Relaxed structures from a DFT study of interstitial In near the interface of amorphous Al2O3 on amorphous InGaZn4O7

They can include metastable forms and reference structures, such as a clean host or a free molecule. Learned potentials proposed many of the starting structures, and made any amorphous part.

A periodic cell (Al104Ga22In23O310Zn88, charge +3), relaxed in HSE06:
547
Lattice="11 11 0 -11 11 0 0 0 25.5228" pbc="T T T"
Zn 3.578 4.321 0.048
Al -7.388 12.32 -0.002
Al 3.615 12.318 0.02
Zn 3.575 15.352 0.034
Zn 2.38 6.817 0.133
Zn 0.553 12.315 0.103
O -5.484 14.851 0.141
Zn 0.551 1.336 0.157
O -2.433 7.746 0.167
O 5.517 14.869 0.16
Zn 2.309 17.89 0.243
O -2.454 18.745 0.211
Al -0.326 4.587 0.331
Zn -5.922 8.634 0.34
Al -0.32 15.575 0.315
Zn -0.462 7.888 0.422
Zn 5.086 8.626 0.357
Ga -4.345 11.488 0.444
Zn -0.482 18.887 0.422
O -3.992 9.722 0.547
Ga 6.639 11.477 0.491
O 6.978 9.705 0.603
In -3.434 16.827 0.643
In -3.438 5.825 0.653
O -7.815 8.8 0.739
O 3.186 8.761 0.721
O 2.984 5.577 1.408
O -5.008 7.205 1.403
O 5.995 7.182 1.431
Zn -2.38 13.299 1.354
Zn 8.619 13.29 1.396
O 2.983 16.584 1.413
O 3.974 12.826 1.683
O -7.061 12.852 1.657
O -0.568 1.56 1.816
O -0.56 12.556 1.775
O -4.137 12.367 2.045
O -3.236 14.982 2.02
O -3.232 3.957 2.065
O -0.175 4.471 2.129
O 0.764 7.586 2.132
In -3.266 8.447 2.08
O 6.864 12.337 2.102
O -0.161 15.455 2.116
O 0.814 18.587 2.114
In 7.686 8.429 2.16
In -5.292 14.182 2.202
In 5.728 14.169 2.237
Zn 4.454 17.498 2.341
Zn 4.425 6.516 2.354
Zn 1.333 5.718 2.508
Zn 2.276 8.827 2.493
Zn -8.67 8.867 2.538
Zn 1.344 16.704 2.53
O -2.413 6.575 2.57
O -2.341 17.59 2.631
Zn -0.295 10.888 2.691
Zn 10.651 10.893 2.755
O -1.474 9.373 2.902
O -9.347 10.669 2.989
O 1.691 10.653 2.99
Ga 3.066 11.94 3.024
Ga -7.961 11.953 2.999
O -1.532 20.365 2.973
Zn 0.353 13.749 3.127
Zn 0.339 2.795 3.153
O 4.874 4.872 3.272
O 4.869 15.84 3.267
Zn -0.579 18.666 3.509
In -2.074 4.808 3.632
Zn -0.572 7.692 3.559
O -7.235 7.889 3.573
O 3.681 7.881 3.573
O -4.054 9.6 3.598
In -2.01 15.747 3.577
O 6.872 9.505 3.733
Zn -4.744 11.618 3.74
O 2.174 2.419 3.799
O -6.637 10.962 3.797
O 2.186 13.407 3.789
O 4.407 11.017 3.874
Zn 6.334 11.645 3.853
Zn -5.731 8.916 4.323
Zn 5.036 9.082 4.276
O -5.555 13.523 4.283
O 1.93 5.399 4.399
O 5.524 13.529 4.383
O 1.951 16.412 4.415
Ga -2.339 10.072 4.504
In 3.466 3.839 4.613
Ga 8.65 9.967 4.631
In 3.463 14.823 4.603
O -0.798 3.365 4.739
O -0.694 11.176 4.73
O -0.755 14.324 4.7
Zn -5.074 16.594 4.695
Zn -5.206 5.645 4.765
O 10.299 11.142 4.777
O 0.911 19.392 4.845
O 0.903 8.405 4.92
O -1.096 6.315 5.013
Zn 2.533 7.24 5.039
Zn -9.922 10.363 4.997
Zn 1.093 10.369 4.981
O -1.021 17.227 5.031
Zn 2.568 18.268 4.995
O -3.306 11.539 5.192
O -3.413 4.946 5.314
O 7.733 11.459 5.26
O -3.354 15.786 5.26
O 6.562 7.167 5.531
O -4.665 7.322 5.457
O -2.108 8.693 5.715
Zn -6.798 11.383 5.684
In 0.42 15.779 5.738
In 0.38 4.848 5.752
Zn 4.302 11.405 5.796
O -2.039 19.579 5.827
Zn -1.462 1.625 5.879
Ga -2.892 6.893 5.876
Zn -1.548 12.596 5.875
Ga -2.698 17.671 5.909
O -5.867 9.668 6.134
In -4.563 14.069 6.105
O -6.209 15.576 6.071
O 4.634 15.64 6.072
O 4.705 9.498 6.189
O -8.647 11.181 6.189
O 2.381 11.159 6.185
In 6.424 14.221 6.201
In -0.334 8.03 6.597
In -0.176 18.99 6.583
O 1.844 3.633 6.679
Zn -4.351 10.731 6.65
O 1.803 14.52 6.694
Zn 6.164 8.445 6.846
O 3.168 18.695 6.781
O 3.119 7.259 6.875
O -5.674 12.429 6.899
Zn 1.591 1.696 7.043
Zn -5.845 7.981 7.035
Zn 1.509 12.597 7.032
Zn 7.119 11.362 7.113
O 5.372 12.404 7.052
Zn 2.918 9.395 7.216
O 8.06 13.177 7.235
O -2.87 13.432 7.176
O 0.346 6.183 7.413
Zn -8.321 9.557 7.43
O 0.555 17.155 7.39
O -0.262 1.515 7.595
O -0.306 12.358 7.626
In 4.473 5.803 7.726
O -2.391 7.076 7.72
O 0.728 20.38 7.733
O 0.929 9.146 7.791
O -2.318 17.797 7.772
Zn 4.709 16.168 7.95
O 7.071 9.699 8.16
O 6.298 15.124 8.159
Zn 2.3 17.767 8.226
Zn 1.865 7.044 8.37
O -3.756 10.414 8.416
O -5.398 6.85 8.497
Zn -6.754 12.103 8.512
Ga 2.022 14.799 8.532
Ga 2.008 3.842 8.563
O 5.565 7.38 8.55
Zn 4.286 12.189 8.633
Zn -3.699 12.413 8.63
Zn -1.243 13.791 8.588
Zn -1.152 2.846 8.693
Zn 0.166 10.717 8.701
Zn -10.832 10.927 8.724
O -5.197 15.483 8.749
Zn -3.645 5.765 8.792
O -7.183 10.251 8.807
O 3.746 10.287 8.863
O -8.392 13.134 8.885
O 2.6 13.09 8.933
Zn -0.704 16.673 8.942
Zn -0.788 5.736 9.006
Zn 5.34 9.297 9.05
Zn 7.064 13.592 8.976
Zn -3.6 16.589 8.995
O 2.959 5.295 9.081
In -2.791 8.761 9.137
O 3.148 16.119 9.082
In -2.391 19.494 9.159
O -2.24 4.472 9.338
O -2.135 15.391 9.322
O 0.393 4.027 9.416
O 0.462 14.995 9.445
O 9.593 10.217 9.735
O -1.34 10.09 9.835
O -5.275 12.614 9.756
O 2.399 18.683 9.863
O 5.674 12.536 10.049
O 2.484 7.675 10.053
O -2.341 12.976 10.115
O 8.617 13.096 10.158
Ga -5.568 14.377 10.247
O -0.582 18.187 10.18
O -0.445 7.109 10.31
O -3.432 7.23 10.355
Zn -5.456 7.364 10.375
O 1.24 11.004 10.364
O -9.699 11.107 10.365
O -3.369 18.124 10.378
Zn 5.718 7.24 10.561
In -8.11 9.605 10.585
In 2.805 9.617 10.72
Zn -5.433 10.714 10.709
Ga -2.301 11.354 10.931
Ga 8.645 11.409 10.85
In 2.173 12.752 11.028
Ga 1.054 18.313 11.026
O 4.858 8.969 11.133
Ga -2.512 14.629 11.122
Ga -2.547 3.754 11.184
Zn 3.388 5.343 11.168
Ga 1.111 7.288 11.215
O -6.213 8.875 11.248
Zn 5.53 10.859 11.221
In -8.614 12.794 11.191
O -7.178 14.447 11.151
Zn 3.43 16.239 11.202
O -4.259 15.1 11.325
Zn 0.4 4.438 11.391
O -3.709 10.329 11.38
O 7.299 10.36 11.405
O 6.632 15.024 11.353
Zn 0.443 15.409 11.414
Zn -0.175 9.964 11.54
Ga 5.375 13.704 11.457
O 3.653 14.286 11.518
Zn -0.054 21.169 11.489
O -7.123 11.269 11.59
Zn -1.992 7.03 11.687
O 3.648 11.33 11.839
O -1.365 15.95 11.839
Zn -1.993 17.94 11.777
O -1.398 5.03 11.869
O -6.047 6.192 11.915
O 4.97 6.217 11.994
O 1.677 16.833 12.033
O 1.238 19.854 11.997
O 0.649 2.682 12.08
O 1.7 5.784 12.148
O 1.264 8.849 12.155
O 0.727 13.666 12.194
O -1.165 11.408 12.335
O 9.755 11.415 12.301
O -1.53 8.65 12.701
O -1.539 19.629 12.658
Zn -4.53 5.414 12.822
O -2.55 2.687 12.895
O -2.538 13.642 12.906
Zn -4.512 16.269 12.854
Zn -6.29 7.888 12.976
Ga -0.81 2.042 13.143
Zn 4.797 7.861 13.079
Zn -3.195 9.571 13.111
Zn 7.967 9.703 13.128
O 5.653 12.657 13.107
Ga -0.812 13.009 13.223
Al -6.812 11.556 13.314
O -8.082 12.729 13.416
Al 4.128 11.611 13.522
O -5.402 12.582 13.513
O -3.007 6.314 13.643
O -2.979 17.276 13.617
Zn 0.078 19.585 13.675
Zn -1.317 5.402 13.845
Zn 0.018 8.587 13.841
Zn -1.318 16.301 13.805
O 3.069 7.554 13.92
Zn -6.666 14.172 13.933
O 2.998 18.588 13.891
Al 2.08 6.07 14.094
O -4.703 8.365 14.105
O 6.386 8.402 14.108
Ga 7.123 13.483 14.145
Zn 4.294 14.359 14.148
Al 2.006 17.13 14.073
Zn 1.507 2.798 14.157
O 2.767 4.42 14.223
Ga -3.893 13.382 14.157
Zn 1.542 13.774 14.188
O 2.701 15.487 14.249
O 0.227 17.689 14.237
O 0.304 6.682 14.338
O 4.255 10.033 14.35
O -6.813 10.079 14.344
O 3.175 12.758 14.274
O 6.164 15.11 14.334
O -0.485 3.801 14.394
O -0.469 14.761 14.435
O -4.762 15.08 14.404
O 0.152 1.336 14.486
O 0.23 12.302 14.502
O 7.234 10.709 14.617
O -3.734 10.601 14.67
O 1.233 20.684 14.799
O 1.278 9.683 14.885
Al -3.484 7.373 15.02
Al -8.148 8.982 14.953
Al 2.881 8.956 14.978
Al -3.363 18.395 14.958
Al -5.229 9.811 15.276
Al 5.829 9.81 15.28
Al -10.65 11.03 15.552
Al 0.396 11.043 15.628
O -3.136 12.884 15.801
O 7.784 12.939 15.782
O -1.875 18.854 15.824
O -2.01 7.869 15.866
O -6.752 13.897 15.931
O 1.966 5.992 16.048
O -1.239 10.425 15.999
O 9.7 10.459 15.969
Al -2.834 11.171 16.029
Al 8.13 11.242 16.015
Al -4.921 15.915 16.009
O 4.325 16.711 16.026
O 1.811 17.063 16.008
Al -0.271 3.745 16.119
Al 3.04 4.276 16.135
O 4.432 5.507 16.064
Al 5.886 15.802 16.095
Al 0.171 17.78 16.066
O -4.221 6.388 16.242
Al 0.325 6.649 16.156
O 4.602 14.272 16.184
Al -0.221 14.825 16.154
Al 2.932 15.493 16.184
O -4.19 17.509 16.192
O 1.458 3.232 16.255
O 1.502 14.297 16.295
O -0.847 5.417 16.627
O 3.232 8.438 16.596
O -7.822 8.469 16.592
O -5.69 11.127 16.583
O 5.348 11.2 16.56
O -0.857 16.466 16.635
O -4.664 8.885 16.699
O 6.446 8.968 16.714
O -3.592 4.183 16.986
Al -1.243 8.946 16.982
O -10.05 11.506 17.047
O -3.537 15.226 16.963
Al -1.256 20.01 16.986
O 0.367 8.171 17.078
O 0.908 11.588 17.133
Al -6.222 12.732 17.096
Al 4.851 12.813 17.142
O 0.345 19.254 17.075
O -1.174 2.855 17.263
O -1.146 13.948 17.288
Al 3.51 6.363 17.404
Al 3.506 17.523 17.431
Al 1.612 1.98 17.549
Al -3.035 13.57 17.512
Al -2.429 5.379 17.559
Al 1.632 13.044 17.576
Al 7.953 13.559 17.567
Al -2.356 16.359 17.627
O -3.271 10.981 17.749
Al -4.585 7.459 17.805
Al 6.427 7.492 17.798
Al 1.978 8.625 17.84
O 7.744 11.087 17.752
Al 1.931 19.695 17.838
O 3.111 4.611 17.939
Al -4.924 10.226 17.988
Al 6.104 10.283 17.998
O -7.736 12.517 18.004
O 3.297 12.551 17.956
O 3.056 15.758 17.957
O -4.888 13.419 18.117
O 6.17 13.37 18.228
O -5.982 6.559 18.449
O 5.026 6.565 18.418
O -3.217 6.603 18.572
O 2.424 7.132 18.597
O -3.218 17.596 18.554
O 2.412 18.232 18.633
O -1.497 9.422 18.673
O -1.537 20.455 18.68
O 2.249 10.017 18.838
O 1.069 2.92 18.932
O -8.786 10.043 18.886
O 1.098 13.968 18.967
Al -0.808 3.078 19.127
O -1.827 4.582 19.105
O -5.027 8.813 19.089
O 5.981 8.834 19.07
O -2.232 12.897 19.07
O 8.776 12.929 19.141
Al -0.808 14.068 19.134
Al -2.062 11.13 19.233
Al 3.337 11.339 19.249
O -1.823 15.583 19.173
O -5.897 11.148 19.329
O 5.1 11.152 19.33
Al 8.942 11.169 19.271
Al -7.665 11.337 19.302
Al 2.499 4.134 19.496
Al 2.515 15.213 19.519
Al -5.288 14.095 19.688
Al 5.742 14.109 19.749
O -4.566 15.687 20.042
O -4.549 4.701 20.068
O 1.136 5.268 20.05
Al -5.817 5.931 20.089
Al 5.181 5.931 20.061
O 0.746 8.398 20.128
Al -0.983 8.492 20.063
O -7.071 14.08 20.135
O 3.946 14.115 20.121
O 1.123 16.313 20.079
Al -1.02 19.526 20.079
Al -2.825 5.627 20.155
Al -2.856 16.64 20.178
O 0.705 19.417 20.175
Al 2.032 6.926 20.311
O -0.322 11.251 20.253
O 10.664 11.258 20.279
Al 2 17.977 20.335
Al -9.83 10.148 20.45
Al 1.183 10.138 20.402
O -1.657 6.986 20.467
O -1.717 18.027 20.473
O 3.568 5.565 20.628
Al -5.969 8.635 20.573
Al 5.046 8.637 20.56
O -3.235 10.793 20.555
O 7.752 10.808 20.572
O 3.562 16.574 20.643
O -8.566 11.423 20.825
O 2.443 11.417 20.78
O 3.317 8.312 20.948
Al -4.879 11.337 20.864
Al 6.105 11.348 20.88
O -0.473 3.034 20.965
O -7.698 8.33 20.979
O -0.477 14.015 20.964
O -5.074 13.068 21.12
O 5.857 7.149 21.18
O -5.161 7.154 21.2
O 5.905 13.072 21.166
Al 0.558 4.375 21.424
Al 0.556 15.362 21.417
O -1.472 9.177 21.641
O -5.712 9.985 21.649
Al -0.262 1.431 21.685
O 5.292 9.977 21.654
Al -0.246 12.409 21.668
O -1.49 20.196 21.671
Al -6.702 13.608 21.852
Al 4.258 13.625 21.855
O -2.64 5.55 22.023
O 2.169 14.765 22.047
O -2.648 16.557 22.035
O 2.16 3.784 22.06
O 1.821 6.615 22.116
O 1.826 17.633 22.139
Al -1.984 7.296 22.181
Al -2.587 10.475 22.217
Al 8.396 10.489 22.245
Al -1.99 18.304 22.198
O 0.946 10.067 22.347
O -10.07 10.084 22.387
Al 3.277 5.324 22.494
O -1.759 12.113 22.513
O 9.23 12.124 22.542
Al 3.272 16.335 22.507
Al -8.659 11.322 22.603
Al 2.349 11.307 22.567
Al -8.032 8.064 22.738
Al 2.962 8.063 22.705
O -7.032 12.14 22.782
O 3.954 12.14 22.774
O -6.289 15.07 22.814
O 4.698 15.075 22.83
O 1.069 12.6 22.944
O 1.058 1.621 22.952
O -0.227 4.825 22.966
O -3.375 7.928 23.002
O 7.622 7.922 23.031
O -4.166 11.322 22.969
O 6.825 11.323 22.989
O -0.227 15.825 22.954
Al -5.035 7.214 23.081
Al 5.963 7.214 23.078
O -6.802 6.824 23.174
O 4.197 6.829 23.152
Al -2.059 4.59 23.34
O -0.587 7.489 23.274
Al -2.047 15.583 23.33
O -0.588 18.492 23.286
Al -0.388 9.301 23.358
Al -5.938 10.55 23.367
Al 5.061 10.551 23.377
O -3.444 14.381 23.384
O 7.549 14.382 23.403
Al -0.404 20.31 23.381
O -7.75 9.837 23.48
O 3.254 9.833 23.465
Al -3.102 12.659 23.508
Al 7.885 12.662 23.544
Al 0.78 6.354 23.62
Al 0.79 17.354 23.633
Al 1.631 3.266 23.763
Al 1.643 14.261 23.761
O -2.038 9.938 23.883
O 8.941 9.941 23.916
Al -4.957 15.212 23.983
Al 6.037 15.215 23.996
O 2.3 5.112 24.102
O -5.25 8.863 24.071
O 5.75 8.864 24.088
O 2.28 16.09 24.095
O -4.475 5.876 24.217
O 1.9 7.875 24.157
O -4.492 16.876 24.224
O 1.905 18.872 24.192
Al -3.294 8.875 24.539
Al 7.691 8.871 24.573
O -8.004 13.713 24.742
O 2.992 13.712 24.769
Al 2.11 9.544 24.973
Al -8.903 9.554 24.985
O 0.391 3.173 25.1
O -1.935 4.744 25.123
O 0.292 9.536 25.075
O -5.956 11.386 25.067
O 5.044 11.387 25.076
O 0.379 14.159 25.074
O -1.932 15.742 25.113
O 0.278 20.529 25.096
O -2.975 12.465 25.229
O 7.998 12.464 25.268
O 0.363 6.142 25.415
O 0.35 17.139 25.419
O -8.835 11.301 25.485
O 2.18 11.284 25.509
